r2SCAN predicts that the (V(Ge) + F(i)) complex in diamond-cubic germanium [Fd-3m] (at the experimental lattice constant, q = +1, point group Cs) (remark: the cell may be too small; may depend on the cell's size and k-points) has a bond length r(F–Ge) in the defect centre of 1.828 Å and a total spin magnetic moment of 0 μ_B.